| crystal | space group | method | magnetic moment [μB/atom] |
|---|---|---|---|
| LiGaTi2N4 | I-4 | HSE06 | 0.00 |
| barium trimolybdate | P2_1/c | HSE06 | 0.00 |